Relaxed structures from a DFT study of TiBr4 adsorbed on Al-terminated Al3Ti(110) precovered with 5.7 C2H5 per nm²

They can include metastable forms and reference structures, such as a clean host or a free molecule. Learned potentials proposed many of the starting structures, and made any amorphous part.

A slab (Al66Br4C16H40Ti19), relaxed in rev-vdW-DF2 with the first 48 atoms held:
145
Lattice="10.842 0 0 -2.7105 12.9145 0 0 0 30" pbc="T T F"
Al 1.355 2.152 6
Al 4.066 2.152 6
Al 6.776 2.152 6
Al 9.487 2.152 6
Al -1.355 6.457 6
Al 1.355 6.457 6
Al 4.066 6.457 6
Al 6.776 6.457 6
Al -1.355 10.762 6
Al 1.355 10.762 6
Al 4.066 10.762 6
Al 6.776 10.762 6
Al 0 0 7.355
Ti 2.711 0 7.355
Al 5.421 0 7.355
Ti 8.132 0 7.355
Ti 0 4.305 7.355
Al 2.71 4.305 7.355
Ti 5.421 4.305 7.355
Al 8.132 4.305 7.355
Al 0 8.61 7.355
Ti 2.711 8.61 7.355
Al 5.421 8.61 7.355
Ti 8.131 8.61 7.355
Al 1.355 2.152 8.71
Al 4.066 2.152 8.71
Al 6.776 2.152 8.71
Al 9.487 2.152 8.71
Al -1.355 6.457 8.71
Al 1.355 6.457 8.71
Al 4.066 6.457 8.71
Al 6.776 6.457 8.71
Al -1.355 10.762 8.71
Al 1.355 10.762 8.71
Al 4.066 10.762 8.71
Al 6.776 10.762 8.71
Ti 0 0 10.066
Al 2.711 0 10.066
Ti 5.421 0 10.066
Al 8.132 0 10.066
Al 0 4.305 10.066
Ti 2.71 4.305 10.066
Al 5.421 4.305 10.066
Ti 8.132 4.305 10.066
Ti 0 8.61 10.066
Al 2.711 8.61 10.066
Ti 5.421 8.61 10.066
Al 8.131 8.61 10.066
Al 6.787 2.157 11.284
Al 1.37 6.449 11.332
Al 6.784 6.456 11.32
Al -1.367 10.756 11.291
Al 1.368 2.147 11.435
Al 1.325 10.73 11.443
Al 4.05 10.777 11.443
Al 4.095 2.127 11.479
Al 9.482 2.177 11.458
Al -1.345 6.458 11.464
Al 4.081 6.464 11.496
Al 6.78 10.784 11.472
Ti 8.108 0.026 12.725
Ti 0.034 4.309 12.745
Ti 5.469 4.306 12.735
Ti 2.691 8.601 12.733
Ti 8.128 8.607 12.732
Ti -0.021 12.879 12.726
Al 10.811 0.083 12.944
Al 8.174 4.334 12.923
Al -0.018 8.551 12.911
Al 2.676 12.821 12.948
Al 2.759 4.23 13.049
Al 5.407 8.69 13.022
Al 6.764 2.117 13.845
Al 1.381 6.441 13.932
Al 6.779 6.482 13.915
Al -1.391 10.761 13.857
Al 1.364 2.099 14.225
Al 1.29 10.702 14.229
Al 4.116 2.109 14.302
Al 9.43 2.177 14.294
Al -1.342 6.413 14.332
Al 4.079 6.467 14.337
Al 4.039 10.734 14.272
Al 6.798 10.839 14.285
H 8.122 3.483 16.028
H -0.003 9.365 15.985
C 0.755 10.159 16.115
C 1.256 1.863 16.242
C 4.707 1.962 16.248
C 8.941 2.76 16.186
C 7.302 11.162 16.234
C 3.849 11.374 16.203
H 8.082 11.946 16.205
H 4.553 12.222 16.241
H 5.483 1.174 16.258
H 6.015 3.729 16.267
C 4.201 6.812 16.33
H 2.849 11.832 16.28
C -1.339 6.488 16.359
H 4.656 7.817 16.389
H 1.986 1.082 16.506
H 0.271 1.441 16.492
H 9.789 3.365 16.54
H 8.653 9.46 16.541
H -0.883 7.463 16.612
H 1.629 9.655 16.554
H -0.637 11.776 16.62
H 0.836 3.959 16.73
H -0.633 5.722 16.721
H 7.404 7.051 16.667
H 2.138 7.467 16.692
H 6.441 11.629 16.734
H 3.876 1.553 16.845
H 2.536 3.52 16.842
H 4.935 6.116 16.767
C 5.246 3.242 16.892
H 7.733 5.326 16.92
H 7.621 1.191 16.961
C 1.52 3.147 17.024
H 4.453 3.988 17.039
C 7.79 9.948 17.024
C 0.234 11.25 17.045
H 2.437 5.772 17.112
C 8.149 6.336 17.055
C 2.888 6.776 17.116
H 7.008 9.179 17.112
C 8.53 1.742 17.25
H 0.997 12.017 17.252
H 9.313 0.993 17.444
H 3.362 9.604 17.409
H 5.084 9.98 17.362
C 4.084 10.432 17.383
H 5.697 3.046 17.879
H 8.099 10.223 18.048
H -0.084 10.833 18.014
H 1.412 3.001 18.114
H 8.22 6.513 18.142
H 8.313 2.239 18.212
H 3.031 7.063 18.172
H 3.989 10.972 18.343
Br 5.078 0.56 19.715
Br 1.251 0.278 19.761
Br 0.717 10.251 20.911
Ti 0.524 12.582 20.85
Br 3.199 0.5 23.028

A slab (Al66Br4C16H40Ti19), relaxed in rev-vdW-DF2 with the first 48 atoms held:
145
Lattice="10.842 0 0 -2.7105 12.9145 0 0 0 30" pbc="T T F"
Al 1.355 2.152 6
Al 4.066 2.152 6
Al 6.776 2.152 6
Al 9.487 2.152 6
Al -1.355 6.457 6
Al 1.355 6.457 6
Al 4.066 6.457 6
Al 6.776 6.457 6
Al -1.355 10.762 6
Al 1.355 10.762 6
Al 4.066 10.762 6
Al 6.776 10.762 6
Al 0 0 7.355
Ti 2.711 0 7.355
Al 5.421 0 7.355
Ti 8.132 0 7.355
Ti 0 4.305 7.355
Al 2.71 4.305 7.355
Ti 5.421 4.305 7.355
Al 8.132 4.305 7.355
Al 0 8.61 7.355
Ti 2.711 8.61 7.355
Al 5.421 8.61 7.355
Ti 8.131 8.61 7.355
Al 1.355 2.152 8.71
Al 4.066 2.152 8.71
Al 6.776 2.152 8.71
Al 9.487 2.152 8.71
Al -1.355 6.457 8.71
Al 1.355 6.457 8.71
Al 4.066 6.457 8.71
Al 6.776 6.457 8.71
Al -1.355 10.762 8.71
Al 1.355 10.762 8.71
Al 4.066 10.762 8.71
Al 6.776 10.762 8.71
Ti 0 0 10.066
Al 2.711 0 10.066
Ti 5.421 0 10.066
Al 8.132 0 10.066
Al 0 4.305 10.066
Ti 2.71 4.305 10.066
Al 5.421 4.305 10.066
Ti 8.132 4.305 10.066
Ti 0 8.61 10.066
Al 2.711 8.61 10.066
Ti 5.421 8.61 10.066
Al 8.131 8.61 10.066
Al 6.787 2.157 11.284
Al 1.37 6.451 11.334
Al 6.784 6.454 11.314
Al -1.368 10.757 11.29
Al 1.368 2.147 11.433
Al 1.323 10.732 11.449
Al 4.049 10.777 11.443
Al 4.095 2.126 11.481
Al 9.482 2.176 11.457
Al -1.344 6.46 11.46
Al 4.082 6.464 11.498
Al 6.779 10.782 11.47
Ti 8.107 0.025 12.726
Ti 0.034 4.31 12.741
Ti 5.468 4.302 12.733
Ti 2.689 8.602 12.738
Ti 8.127 8.605 12.729
Ti -0.023 12.88 12.727
Al 10.81 0.08 12.946
Al 8.172 4.331 12.915
Al -0.017 8.556 12.918
Al 2.759 4.229 13.045
Al 5.406 8.689 13.021
Al 2.674 12.818 12.954
Al 6.765 2.118 13.846
Al 1.382 6.44 13.936
Al 6.773 6.477 13.906
Al -1.391 10.759 13.856
Al 1.363 2.096 14.217
Al 4.121 2.116 14.316
Al 9.431 2.179 14.29
Al -1.338 6.4 14.304
Al 4.078 6.462 14.338
Al 1.282 10.701 14.261
Al 4.036 10.726 14.269
Al 6.799 10.831 14.281
H 8.126 3.484 16.03
H -0.029 9.451 16.07
H 5.495 1.157 16.244
C 1.281 1.921 16.241
C 8.95 2.766 16.182
C 0.75 10.23 16.173
C 7.316 11.147 16.229
C 3.872 11.366 16.2
H 8.101 11.924 16.197
H 4.582 12.208 16.241
C 4.722 1.947 16.262
H 6.009 3.729 16.297
C 9.427 6.512 16.322
C 4.21 6.788 16.333
H 2.876 11.829 16.283
H 4.717 7.768 16.402
H 2.012 1.146 16.513
H 0.299 1.523 16.534
H 9.796 3.376 16.534
H 7.296 7.022 16.473
H 8.658 9.437 16.526
H -0.979 7.497 16.565
H 1.615 9.712 16.613
H 2.557 3.641 16.651
H 0.838 4.013 16.718
H -0.719 5.763 16.738
H 2.183 7.549 16.69
H 6.461 11.62 16.734
H -0.6 11.884 16.666
H 4.904 6.052 16.768
H 7.646 1.182 16.947
H 3.897 1.528 16.86
C 5.274 3.207 16.933
H 7.671 5.333 16.889
C 1.582 3.235 16.956
C 8.045 6.366 16.956
C 7.8 9.927 17.013
H 4.479 3.934 17.149
H 2.389 5.84 17.105
C 2.894 6.818 17.112
H 7.015 9.16 17.102
C 0.266 11.351 17.091
C 8.55 1.738 17.238
H 1.049 12.105 17.268
H 9.34 0.993 17.424
H 3.39 9.578 17.381
H 5.108 9.969 17.354
C 4.104 10.413 17.372
H 5.773 2.976 17.89
H 8.039 6.64 18.025
H 8.114 10.193 18.038
H 1.6 3.123 18.055
H -0.043 10.966 18.077
H 8.332 2.225 18.205
H 3.047 7.092 18.171
H 3.998 10.939 18.337
Br 0.153 8.202 19.419
Br -0.876 4.549 19.783
Ti -0.978 6.668 20.775
Br 7.631 7.334 20.989
Br 0.032 6.594 22.877

A slab (Al66Br4C16H40Ti19, net moment 0.1 μB), relaxed in rev-vdW-DF2 with the first 48 atoms held:
145
Lattice="10.842 0 0 -2.7105 12.9145 0 0 0 30" pbc="T T F"
Al 1.355 2.152 6
Al 4.066 2.152 6
Al 6.776 2.152 6
Al 9.487 2.152 6
Al -1.355 6.457 6
Al 1.355 6.457 6
Al 4.066 6.457 6
Al 6.776 6.457 6
Al -1.355 10.762 6
Al 1.355 10.762 6
Al 4.066 10.762 6
Al 6.776 10.762 6
Al 0 0 7.355
Ti 2.711 0 7.355
Al 5.421 0 7.355
Ti 8.132 0 7.355
Ti 0 4.305 7.355
Al 2.71 4.305 7.355
Ti 5.421 4.305 7.355
Al 8.132 4.305 7.355
Al 0 8.61 7.355
Ti 2.711 8.61 7.355
Al 5.421 8.61 7.355
Ti 8.131 8.61 7.355
Al 1.355 2.152 8.71
Al 4.066 2.152 8.71
Al 6.776 2.152 8.71
Al 9.487 2.152 8.71
Al -1.355 6.457 8.71
Al 1.355 6.457 8.71
Al 4.066 6.457 8.71
Al 6.776 6.457 8.71
Al -1.355 10.762 8.71
Al 1.355 10.762 8.71
Al 4.066 10.762 8.71
Al 6.776 10.762 8.71
Ti 0 0 10.066
Al 2.711 0 10.066
Ti 5.421 0 10.066
Al 8.132 0 10.066
Al 0 4.305 10.066
Ti 2.71 4.305 10.066
Al 5.421 4.305 10.066
Ti 8.132 4.305 10.066
Ti 0 8.61 10.066
Al 2.711 8.61 10.066
Ti 5.421 8.61 10.066
Al 8.131 8.61 10.066
Al 6.772 2.142 11.31
Al 1.362 6.452 11.327
Al 6.78 6.453 11.324
Al -1.366 10.757 11.281
Al 4.098 2.131 11.421
Al 1.373 2.159 11.443
Al 1.325 10.736 11.437
Al 4.053 10.771 11.436
Al 9.479 2.174 11.464
Al -1.349 6.454 11.47
Al 4.073 6.466 11.485
Al 6.786 10.786 11.476
Ti 8.108 0.023 12.725
Ti 5.455 4.327 12.723
Ti 2.684 8.605 12.736
Ti 8.122 8.601 12.727
Ti -0.017 12.897 12.723
Ti 0.027 4.303 12.75
Al -0.022 8.554 12.919
Al 2.682 12.807 12.893
Al 10.818 0.107 12.993
Al 2.755 4.261 13.014
Al 8.161 4.315 12.972
Al 5.401 8.695 13.029
Al -1.398 10.752 13.836
Al 6.738 2.091 13.921
Al 1.364 6.438 13.921
Al 6.771 6.488 13.923
Al 4.116 2.095 14.128
Al 1.298 10.684 14.228
Al 1.396 2.132 14.275
Al 9.428 2.151 14.333
Al 9.494 6.417 14.334
Al 4.07 6.492 14.33
Al 4.024 10.751 14.266
Al 6.794 10.828 14.281
H 6.288 1.481 15.868
C 5.281 1.976 15.882
H -0.132 9.655 16.095
C 0.632 10.453 16.14
H 8.167 3.301 16.225
H 5.785 4.084 16.198
C 7.287 11.107 16.239
C 3.858 11.403 16.195
H 8.071 11.887 16.23
H 4.585 12.232 16.225
H -0.61 12.27 16.165
C 1.614 2.232 16.303
C 9.066 2.66 16.276
C 4.021 6.763 16.341
H 2.871 11.881 16.304
H 4.708 1.171 16.382
H 2.545 4.207 16.373
C -1.365 6.521 16.361
H 2.233 8.021 16.445
H 4.743 7.58 16.525
H 8.61 9.377 16.497
H 2.502 1.654 16.605
H 9.88 3.346 16.557
H 0.802 4.241 16.604
H 7.339 6.952 16.635
H -0.967 7.523 16.607
H 0.757 1.7 16.747
H -0.624 5.801 16.745
H 1.451 10.027 16.741
H 6.428 11.566 16.749
C 5.362 3.231 16.753
C 1.708 3.66 16.834
H 4.436 5.872 16.837
H 1.921 6.317 16.797
C 0.071 11.7 16.821
H 7.781 5.257 16.917
C 2.656 7.128 16.929
C 8.127 6.294 17.043
C 7.767 9.875 17.003
H 4.366 3.532 17.102
H 6.974 9.118 17.095
H 0.877 12.394 17.111
H 8.008 0.948 17.157
H 5.031 9.854 17.218
C 4.104 10.429 17.346
H 9.75 0.926 17.444
C 8.879 1.593 17.355
H 3.29 9.7 17.444
H 5.987 3.065 17.646
H -0.488 11.455 17.737
H 1.852 3.691 17.93
H 2.708 7.332 18.013
H 8.098 10.126 18.026
H 8.17 6.492 18.128
H 8.718 2.051 18.347
H 4.178 10.96 18.311
Br 5.504 0.602 19.481
Br 1.706 0.733 19.932
Br 0.885 10.301 20.236
Ti 0.971 12.606 20.649
Br 3.97 0.063 22.934

A slab (Al66Br4C16H40Ti19), relaxed in rev-vdW-DF2 with the first 48 atoms held:
145
Lattice="10.842 0 0 -2.7105 12.9145 0 0 0 30" pbc="T T F"
Al 1.355 2.152 6
Al 4.066 2.152 6
Al 6.776 2.152 6
Al 9.487 2.152 6
Al -1.355 6.457 6
Al 1.355 6.457 6
Al 4.066 6.457 6
Al 6.776 6.457 6
Al -1.355 10.762 6
Al 1.355 10.762 6
Al 4.066 10.762 6
Al 6.776 10.762 6
Al 0 0 7.355
Ti 2.711 0 7.355
Al 5.421 0 7.355
Ti 8.132 0 7.355
Ti 0 4.305 7.355
Al 2.71 4.305 7.355
Ti 5.421 4.305 7.355
Al 8.132 4.305 7.355
Al 0 8.61 7.355
Ti 2.711 8.61 7.355
Al 5.421 8.61 7.355
Ti 8.131 8.61 7.355
Al 1.355 2.152 8.71
Al 4.066 2.152 8.71
Al 6.776 2.152 8.71
Al 9.487 2.152 8.71
Al -1.355 6.457 8.71
Al 1.355 6.457 8.71
Al 4.066 6.457 8.71
Al 6.776 6.457 8.71
Al -1.355 10.762 8.71
Al 1.355 10.762 8.71
Al 4.066 10.762 8.71
Al 6.776 10.762 8.71
Ti 0 0 10.066
Al 2.711 0 10.066
Ti 5.421 0 10.066
Al 8.132 0 10.066
Al 0 4.305 10.066
Ti 2.71 4.305 10.066
Al 5.421 4.305 10.066
Ti 8.132 4.305 10.066
Ti 0 8.61 10.066
Al 2.711 8.61 10.066
Ti 5.421 8.61 10.066
Al 8.131 8.61 10.066
Al 6.788 2.16 11.285
Al 1.371 6.45 11.332
Al 6.784 6.457 11.322
Al -1.368 10.756 11.292
Al 1.367 2.144 11.433
Al 9.484 2.176 11.448
Al 4.049 10.775 11.444
Al 4.096 2.124 11.486
Al -1.343 6.462 11.464
Al 4.081 6.463 11.497
Al 1.323 10.729 11.451
Al 6.779 10.781 11.468
Ti 8.107 0.026 12.726
Ti 0.035 4.314 12.74
Ti 5.468 4.303 12.735
Ti 2.689 8.602 12.736
Ti 8.127 8.606 12.734
Ti -0.023 12.877 12.727
Al 10.809 0.076 12.932
Al 8.172 4.342 12.905
Al -0.019 8.558 12.919
Al 5.405 8.685 13.021
Al 2.676 12.814 12.962
Al 2.759 4.229 13.053
Al 6.759 2.124 13.846
Al 1.381 6.446 13.931
Al 6.779 6.479 13.918
Al -1.393 10.767 13.86
Al 1.361 2.101 14.215
Al 9.444 2.195 14.246
Al 4.118 2.118 14.323
Al 9.496 6.404 14.338
Al 4.079 6.458 14.334
Al 1.277 10.714 14.263
Al 4.037 10.724 14.277
Al 6.794 10.845 14.277
H 8.108 3.523 15.942
H -0.009 9.366 16.01
C 8.888 2.761 16.116
C 1.187 1.789 16.217
C 0.773 10.134 16.154
C 7.325 11.099 16.228
C 3.876 11.297 16.229
H 8.122 11.865 16.226
H 5.376 1.05 16.267
C 4.627 1.863 16.282
C 4.199 6.699 16.34
H 2.881 11.761 16.325
H 4.588 12.133 16.3
H 1.892 0.975 16.448
H 0.188 1.385 16.442
C -1.308 6.442 16.367
H 6.016 3.556 16.469
H 4.69 7.681 16.466
H 8.649 9.364 16.457
H 1.647 9.586 16.537
H 9.735 3.312 16.554
H -0.85 7.415 16.624
H 7.502 1.165 16.676
H -0.587 5.675 16.698
H 4.903 5.95 16.736
H 7.432 6.967 16.73
H 2.162 7.412 16.737
H 3.763 1.45 16.825
H 6.479 11.564 16.757
H -0.583 11.726 16.805
H 2.484 3.422 16.857
H 0.774 3.845 16.851
C 5.186 3.082 17.019
H 7.801 5.252 16.985
H 2.383 5.679 17.023
H 6.997 9.079 16.999
C 7.79 9.84 16.959
C 8.374 1.7 17.081
C 1.48 3.026 17.061
C 8.202 6.27 17.1
C 2.877 6.659 17.11
H 4.422 3.859 17.159
C 0.306 11.182 17.162
H 9.136 0.939 17.313
H 5.113 9.877 17.349
H 3.397 9.471 17.354
C 4.105 10.31 17.372
H 1.081 11.937 17.37
H 8.056 2.148 18.037
H 5.566 2.813 18.02
H 8.091 10.055 17.999
H 1.422 2.813 18.143
H 0.037 10.72 18.128
H 8.302 6.454 18.185
H 3.019 6.854 18.188
H 3.99 10.809 18.351
Br 0.523 0.016 19.509
Br 9.772 3.409 20.235
Br 7.685 0.192 20.512
Ti 9.8 1.144 20.835
Br 10.406 0.945 23.078

A slab (Al66Br4C16H40Ti19), relaxed in rev-vdW-DF2 with the first 48 atoms held:
145
Lattice="10.842 0 0 -2.7105 12.9145 0 0 0 30" pbc="T T F"
Al 1.355 2.152 6
Al 4.066 2.152 6
Al 6.776 2.152 6
Al 9.487 2.152 6
Al -1.355 6.457 6
Al 1.355 6.457 6
Al 4.066 6.457 6
Al 6.776 6.457 6
Al -1.355 10.762 6
Al 1.355 10.762 6
Al 4.066 10.762 6
Al 6.776 10.762 6
Al 0 0 7.355
Ti 2.711 0 7.355
Al 5.421 0 7.355
Ti 8.132 0 7.355
Ti 0 4.305 7.355
Al 2.71 4.305 7.355
Ti 5.421 4.305 7.355
Al 8.132 4.305 7.355
Al 0 8.61 7.355
Ti 2.711 8.61 7.355
Al 5.421 8.61 7.355
Ti 8.131 8.61 7.355
Al 1.355 2.152 8.71
Al 4.066 2.152 8.71
Al 6.776 2.152 8.71
Al 9.487 2.152 8.71
Al -1.355 6.457 8.71
Al 1.355 6.457 8.71
Al 4.066 6.457 8.71
Al 6.776 6.457 8.71
Al -1.355 10.762 8.71
Al 1.355 10.762 8.71
Al 4.066 10.762 8.71
Al 6.776 10.762 8.71
Ti 0 0 10.066
Al 2.711 0 10.066
Ti 5.421 0 10.066
Al 8.132 0 10.066
Al 0 4.305 10.066
Ti 2.71 4.305 10.066
Al 5.421 4.305 10.066
Ti 8.132 4.305 10.066
Ti 0 8.61 10.066
Al 2.711 8.61 10.066
Ti 5.421 8.61 10.066
Al 8.131 8.61 10.066
Al 6.787 2.157 11.285
Al 1.371 6.451 11.333
Al 6.784 6.455 11.321
Al -1.369 10.758 11.291
Al 1.368 2.147 11.424
Al 4.05 10.776 11.443
Al 4.095 2.125 11.482
Al 9.484 2.176 11.458
Al -1.343 6.461 11.464
Al 4.082 6.462 11.5
Al 1.323 10.731 11.45
Al 6.778 10.781 11.469
Ti 8.108 0.025 12.725
Ti 0.035 4.313 12.739
Ti 5.469 4.301 12.735
Ti 2.69 8.601 12.739
Ti 8.128 8.604 12.734
Ti -0.022 12.877 12.724
Al 10.808 0.069 12.932
Al 8.174 4.336 12.919
Al -0.016 8.556 12.922
Al 2.759 4.231 13.037
Al 5.406 8.685 13.025
Al 2.676 12.821 12.952
Al 6.768 2.122 13.848
Al 1.382 6.441 13.934
Al 6.776 6.477 13.916
Al -1.387 10.758 13.859
Al 1.361 2.081 14.178
Al 4.126 2.121 14.318
Al 9.434 2.179 14.284
Al -1.342 6.406 14.334
Al 4.076 6.462 14.349
Al 1.283 10.713 14.265
Al 4.039 10.727 14.264
Al 6.802 10.834 14.28
H 8.135 3.489 16.03
H 0.007 9.434 16.071
H 5.488 1.122 16.226
C 1.299 1.954 16.199
C 8.954 2.763 16.177
C 0.783 10.214 16.178
C 7.347 11.17 16.219
C 3.902 11.353 16.2
H 8.122 11.958 16.17
H 4.61 12.196 16.235
C 4.711 1.908 16.266
H 2.906 11.812 16.308
H 2.58 3.715 16.376
H 5.997 3.69 16.375
C -1.343 6.493 16.361
C 4.206 6.747 16.351
H 4.744 7.709 16.437
H 2.018 1.174 16.489
H 0.317 1.602 16.541
H 9.803 3.361 16.544
H 8.709 9.475 16.513
H 0.868 4.053 16.626
H -0.888 7.469 16.608
H 1.658 9.693 16.593
H -0.637 5.73 16.73
H 7.396 7.05 16.66
H 2.196 7.548 16.721
H 6.494 11.637 16.733
H -0.567 11.852 16.733
H 3.886 1.467 16.846
C 1.655 3.303 16.809
H 4.879 5.981 16.769
H 7.632 1.179 16.909
H 7.733 5.329 16.934
C 5.256 3.145 16.985
C 7.855 9.964 17.008
H 2.371 5.835 17.129
C 8.144 6.342 17.057
C 2.894 6.802 17.138
H 7.079 9.193 17.117
C 0.308 11.312 17.13
C 8.542 1.72 17.214
H 4.457 3.859 17.225
H 5.151 9.915 17.287
H 1.09 12.065 17.315
H 9.325 0.965 17.386
H 3.426 9.573 17.392
C 4.163 10.387 17.355
H 5.747 2.877 17.937
H 1.81 3.247 17.9
H 8.182 10.247 18.024
H 8.213 6.532 18.143
H 0.018 10.899 18.111
H 8.329 2.19 18.189
H 3.06 7.067 18.197
H 4.117 10.909 18.327
Br 0.87 0.723 19.644
Br -0.632 4.251 19.79
Br 3.072 3.706 20.613
Ti 0.924 2.786 20.752
Br 0.371 2.455 22.994
